{"compound": "2H-WSe2 (P63/mmc) with Fe on 4.17% of the W sites (6.7×10²⁰ cm⁻³)", "system": "bulk layered crystal, periodic array of neutral dopants, at the undoped r2SCAN+rVV10 lattice, site symmetry -6m2, no spin-orbit coupling", "method": "LAK on r²SCAN+rVV10 geometries", "remark": "not checked against measurements; another form is close in energy, and other methods may prefer it; the valence band edge is ill-defined", "E − E_VBM of the second-lowest minority-spin Fe d level in the conduction band, band average [eV]": 2.12, "bottom of the second-lowest minority-channel Fe d state in the conduction band, referenced to the valence band top [eV]": 2.02, "top of the second-lowest minority-spin Fe d state within the conduction band, measured from the VBM [eV]": 2.16, "iron (Fe) d level filling, second-lowest minority-spin level in the conduction band [%]": 0.0, "Fe-projected weight of the second-lowest minority-spin Fe d level in the conduction band [%]": 57}